{"formula": "Sr2TbCu2GaO7", "sg": "Ima2", "xc": "DFT-r2SCAN", "Neel temperature without 4f moments [K]": 220, "mean field temperature without 4f moments [K]": 377, "Curie Weiss temperature without 4f moments [K]": -325, "magnon bandwidth [meV]": 437, "fastest magnon speed [km/s]": 140}